[GGA-PBEsol] tetragonal Sr₂Rh₄AgSn₃ intermetallic (P4̄m2, #115), neutral silver antisite on the rhodium site (Ag_Rh) (site 2 of 3), 30-atom supercell, referenced to the pure elements: formation enthalpy = 0.94 eV
[PET-OMat-S (machine-learned potential)] TiMnRuAl (F-43m), Co substituting for Mn, 1 in 8: substitution energy E_sub = -0.63 eV